With r²SCAN+rVV10, we obtain for As in an interstitial position in tungstenite (WS2) (space group P6_3/mmc, No. 194) a nearest-neighbour As–S distance, charge state +2 of 2.47 Å and a nearest-neighbour As–S distance, charge state -1 of 2.06 Å.